According to rev-vdW-DF2, the reaction AlI3* → AlI2* + I* on Al/Ni-terminated NiAl(110) precovered with 12.8 Al per nm² (0.94 nm² cell) (remark: this method missed its lab check on clean surfaces' barriers) has an activation barrier from the adsorbed reactant of 0.25 eV and an energy of the transition state relative to the gas-phase reactant of -1.64 eV.